Computed values

## BiLiO3 (R3c, No. 161), on the lattice of LiNbO3
RS-DDH results
computed VBM–CBM gap: 2.24 eV
experimental value: unstrained BiLiO3 (Pccn): optical gap 1.8 eV (diffuse reflectance)

## Zn2WHf5 (I4/mmm, No. 139)
r2SCAN+SOC results
electronic density of states near the Fermi level (within about 0.2 eV): 0.868 states/eV per atom

## In4AuY5 (P4/mmm, No. 123)
LDA results
electronic density of states near the Fermi level (within about 0.2 eV): 0.728 states/eV per atom

## Pb3SeTe2 (Cmmm, No. 65), at 6 GPa
PET-OMat-S (machine-learned potential) results
volume per atom: 27.2 Å^3/atom

## InCuSiTe4 (I-4, No. 82)
GGA-PBEsol results
me*: 0.48 m_e

## CSe (Pnma, No. 62)
PBE0-1/3 results
computed minimum direct energy gap: 5.691 eV

## Ti3MoCo4 (R-3m)
PET-OMat-S (machine-learned potential) results
elastic modulus C44: 54.80 GPa
Poisson's ratio (Hill): 0.340
vL (polycrystal): 5.723 km/s
polycrystalline shear wave velocity: 2.817 km/s
θD from elastic constants: 396.8 K

## PbGe3O8 (C2/m), +1.6% uniaxial strain along [010], other dimensions held
SCAN results
me*: 0.16 m_e

## Cu2Ba2PAs (P-6m2, No. 187), +3% biaxial strain in the (10-10) plane
GGA-PBEsol results
volume per atom: 24.3 Å^3/atom

## IrErSi3 (I4mm, No. 107), +1.6% uniaxial strain along [001], other dimensions held
GGA-PBEsol results
computed VBM–CBM gap: 0.00 eV

## WLa2O6 (Pmn2_1, No. 31), -2.25% biaxial strain in the (001) plane
HSE results
computed VBM–CBM gap: 4.37 eV

## Zn2AsN3 (Cmc2_1, No. 36)
HSE results
computed VBM–CBM gap: 3.00 eV